Calculated properties

At the r²SCAN+rVV10 level, the etch step (*O)2(*S)SiF + HF(g) + H2O(g) → (*O)(*S)SiF2 + *OH + H2O(g) (HF breaking the Si-O back bond, with H2O as the proton's relay; S in place of one of the site's O neighbours) on OH-covered SiO₂ (101) surface (α-cristobalite model) with 4.9 (Si-O)3Si-OH groups per nm² (1.63 nm² cell) (remark: not checked against measurements) shows a co-adsorption energy of both molecules before reaction (negative if bound) of -1.31 eV, a reaction energy (from the separated reactants to the separated products) of 0.03 eV, a reaction energy (from the separated reactants to the separated products, at the best site found) of -0.34 eV and a reaction energy (from the separated reactants to the adsorbed products, before desorption) of -0.42 eV.